First-principles data

At the DFT-r2SCAN level, the 197Au Mössbauer spectrum of Sc6AuGa5 (Cmmm) shows an Au Mössbauer ΔEQ of 0.12 mm/s, a gold electric field gradient (Vzz) of 1.02 ×10²¹ V/m² and an EFG asymmetry (Au) of 0.89.